Simulation summary

C for Ge in the film (site 24, with 7 Ti as neighbours) at a contact of amorphous Ti0.50(Si,Ge)0.50 on Si0.5Ge0.5, wide sample 6 by r²SCAN (VASP, relaxed) => E_seg relative to the bulk -0.515 eV, n-SBH change -0.046 eV, change in volume relative to the undoped structure -13.4 Å^3
(20-23) grain boundary in Ru with S in hole 1 and C in hole 3 and S for its roomy atom and its tight atom taken out by r²SCAN => ΔE_seg per defect -1.67 eV, boundary energy γ -0.304 J/m², excess volume 1.48 Å, specific GB resistivity γ 1.041 fΩ m²
a (10-11) grain boundary in Ru with O for its roomy atom, in a 2-fold cell by r²SCAN (CP2K, on a learned potential's structure) => specific GB resistivity γ 0.6251 fΩ m²
O2/Al(111) (θ_O = 1/2 ML) by the mean of r²SCAN and BEEF-vdW => E_a for O2 dissociation 0.00 eV, reaction energy for dissociative O2 adsorption -10.1 eV, work function of the surface without the incoming O2 4.18 eV
Se-doped a-Ti0.50Si0.50/Si contact (sample 19, dopant on Si site 1 in plane 2, with 4 Si neighbors) by a tunnelling model on r²SCAN (our DFT code, unrelaxed) => log₁₀[ρ_c/(Ω cm²)] -9.42
sample 2 of silicon contacted by amorphous Pt0.50Si0.50 with the Si atom at site 1 of plane 1 (adjacent to 2 Pt and 2 Si) replaced by P by a tunnelling model on HSE06 + spin-orbit coupling => log₁₀[ρ_c/(Ω cm²)] -8.55
Σ3(112) Mo grain boundary co-doped with C at interstitial position 3 and S on the small-volume Mo site by PET-MAD (a learned potential) => ΔE_seg per defect -0.829 eV, boundary energy γ -1.59 J/m², excess volume 1.09 Å
O-covered Tc(0001) under a strain of +9% by r²SCAN (VASP, four layers) => oxygen adsorption energy (θ = 1/4 ML) -4.33 eV, differential O adsorption energy from 1/4 to 1/2 ML -3.90 eV, oxygen adsorption energy for the coverage step from 1/2 to 1 ML -3.13 eV, frequency of the oxygen vibration normal to the surface at 1/4 ML coverage 425 1/cm
C for Si in the film (site 2, with 3 Ni and 2 Si as neighbours) at a contact of amorphous Ni0.50Si0.50 on Si, sample 3 by a tunnelling model on r²SCAN (VASP, relaxed) => log₁₀[ρ_c/(Ω cm²)] -8.90
(10-13) grain boundary in Ru with O in hole 1 and C in hole 2 and C in hole 3 by PET-MAD (a learned potential) => ΔE_seg per defect -0.442 eV, boundary energy γ -0.331 J/m², excess volume 0.845 Å
atomic oxygen on the Rh(111) surface following a 5 L O2 exposure at 300 K by kinetic Monte Carlo on BEEF-vdW (VASP, hop ceiling: 5) => O coverage 0.33 ML
a (10-15) grain boundary in Ru, second form, with its tight atom taken out, in a 2-fold cell by LDA (CP2K, on a learned potential's structure) => specific GB resistivity γ 0.6817 fΩ m²